When monoclinic Tl2AuTaSe4 (C2, #5) is calculated with vdW-DF-cx, the E_f is -0.43 eV/atom.
We ran r²SCAN on tetragonal Ti5Be4Zn (P4/mmm, #123) and found that its V/N is 13.1 A^3/atom.